Calculated properties

[WC] Y5LaAs5P (space group Cm) (remark: doubtful: it includes the strain energy of another functional's geometry): ΔE_f = -1.62 eV atom⁻¹
[r2SCAN+D3(BJ)] SnAl2Si3O11 (space group P1): ΔE_f = -2.83 eV atom⁻¹
[LDA] Ti3Sc (space group Pmmn) (remark: doubtful: it includes the strain energy of another functional's geometry): ΔE_f = 0.07 eV atom⁻¹
[PET-OMAD-S (machine-learned potential)] W9VNb2 (space group Immm): ΔE_f = -0.05 eV atom⁻¹